Calculated properties

At the r2SCAN+rVV10//rev-vdW-DF2 level, Mo adsorbed on the Si-terminated (112) surface of tetragonal MoSi₂ with 14.5 preadsorbed O atoms per nm² (1.24 nm² of surface per periodic cell) (remark: the same calculation in rev-vdW-DF2 missed its lab check on clean surfaces; the surface itself rearranges; the layer rearranges into a higher form than its reference, and a lower one may exist; the layer has a lower arrangement that the search missed; may include a further rebuilding of the surface) shows a formation energy with respect to Mo(s) of 0.34 eV and a shift in adsorption energy vs. the clean surface (positive if weaker) of -0.30 eV.

According to DFT-r2SCAN, wurtzite AlN (stress-free) has a longitudinal acoustic velocity along c (open circuit) of 11.20 km s⁻¹.